Simulation summary

According to r2SCAN, the (10-10) facet of trigonal Ti2WO6 (P-31m, No. 162) (17.2 Å thick film) has a density of states within about 0.2 eV of the Fermi level of 0.342 states/eV per atom, a spin polarisation near the Fermi level of 90.29 % and a largest spin moment on one atom of 0.678 μB.
At the PBEsol level, triclinic Al2RbKAs2O (P-1, No. 2) shows a formation energy of -1.14 eV per atom.
At the PBEsol level, ZnTi2N MAX phase shows a density of states within about 0.4 eV of the Fermi level of 0.541 states/eV per atom.
According to PBEsol, the (110) surface of Ag5SF4 (I4/m) (11.0 Å film) has a work function of 6.92 eV.
At the PET-OMat-S (machine-learned potential) level, a neutral Mn antisite on the Ta site in rhombohedral MnTa3Mg4N8 (R-3m, No. 166) (32-atom supercell, elemental reference states) shows a formation energy of 2.11 eV.
According to HSE06, the (010) surface of Cu2Zn3 (Fdd2) (9.2 Å film) has a work function of 4.32 eV.
At the r2SCAN+D3(BJ) level, rhombohedral RhSb3S8 (R-3m, No. 166) shows a volume of 21.7 Å³ per atom.
According to LDA, Co at the Ag position (site 2 of 2) in orthorhombic Ag3PS4 (Pmn2_1, No. 31) (1 out of 12) has a net spin moment of the cell of 2 μB and a largest spin moment on one atom of 1.658 μB.
According to LDA, orthorhombic IrMn3Ti2Hf2 (Pmmm, No. 47) (remark: doubtful: it includes the strain energy of another functional's geometry) has a formation energy of -0.42 eV per atom.
According to vdW-DF2, a neutral Si vacancy defect (next to 3 Pt) in hexagonal PtIrMg4Si2 (P-6m2, No. 187) (32-atom supercell, elemental reference states) (remark: doubtful: it includes the strain energy of another functional's geometry) has a formation energy of 0.30 eV.
According to PBEsol, O substituting for N (site 2 of 8) in InAl3N4 (Pm) (1 in 16) (remark: doubtful: the moment doesn't fit the electron count, so bands are partly filled on this k-mesh) has a net spin moment of the cell of 0.634 μB and a largest spin moment on one atom of 0.066 μB.
At the r2SCAN level, a neutral In-on-Y antisite (site 2 of 2) in YIn3 (C2/m) (36-atom cell, In-rich) shows a formation energy of 0.54 eV.